* Al3GaS3Se3 [R3]: DFT (r2SCAN) elastic constant C13 48.75 GPa, elastic constant C33 168.5 GPa, elastic constant C44 38.43 GPa, Poisson's ratio (Hill average) 0.284, longitudinal speed of sound in a polycrystal 6.003 km/s, transverse speed of sound in a polycrystal 3.296 km/s
* MgSnSeO6 [P312]: DFT-PBEsol (remark: without LO-TO splitting) top optical phonon 651 cm⁻¹